Calculated properties

1. Ga2BAs3(101) surface in #136: r2SCAN surface energy 0.59 J/m²
2. LiSbO3 in Pnna, (012) surface: r2SCAN+rVV10 surface energy 1.48 J/m²
3. technetium arsenide Tc3As7 in #229, (110) facet: r2SCAN+rVV10 surface energy 1.19 J/m²
4. PdGa20Sn4O40 in C2/m, (20-1) surface: r2SCAN surface energy 0.82 J/m²
5. cesium palladium iodide Cs6PdI4 in #167, (10-10) facet: r2SCAN+rVV10 surface energy 0.19 J/m²
6. L21 HfMnRh2(111) surface: r2SCAN surface energy 2.36 J/m²
7. Ag3SnGe4P6(211) surface in #121: r2SCAN (remark: may be polar) surface energy 0.82 J/m²
8. Hf2CN(10-12) surface in #194: r2SCAN surface energy 2.29 J/m²
9. HgIn2SnSe2S4(110) surface in #141: r2SCAN+rVV10 surface energy 0.44 J/m²
10. TaNb3Pt4In3Ga(001) surface in #23: r2SCAN+rVV10 (remark: may be polar) surface energy 2.35 J/m²
11. strontium tin arsenide SrSnAs2 in #166, (10-14) facet: r2SCAN+rVV10 surface energy 0.53 J/m²
12. cadmium chromium iridium sulfide Cd2Cr3IrS8 in #166, (01-12) facet: r2SCAN surface energy 0.86 J/m²
13. Pd3Al4Ge in R3m, (0001) surface: r2SCAN surface energy 1.09 J/m²
14. Er2CoSbI2 in P3m1, (01-13) surface, no spin: r2SCAN+rVV10 (remark: may be polar) surface energy 0.68 J/m²
15. V24Si24SbAs22Te(001) surface in #8: r2SCAN surface energy 0.73 J/m²
16. Nb3W2Si3C(111) surface in #123: r2SCAN+rVV10 surface energy 1.86 J/m²